Simulation summary

r²SCAN gives Ta$_3$AlSi$_5$ (tantalum aluminum silicide) [C2, No. 5] an enthalpy of formation of -0.45 eV atom⁻¹. r²SCAN predicts that Mg$_3$GaN (magnesium gallium nitride) [Pm-3m, No. 221] has a calculated density of 3.37 g/cm^3, an energy above the convex hull of competing phases of 91 meV/atom, a cohesive energy (E$_{coh}$) of 3.00 eV atom⁻¹ and a N(E$_F$) of 0.27 per eV per atom. r²SCAN predicts that CsNiV3O9 [P-6c2] has a cell volume per atom of 16.3 Å³ per atom. r²SCAN gives GePS$_2$Zr$_2$ [P-4m2, No. 115] a shear modulus of 61 GPa and an E-modulus of 158 GPa.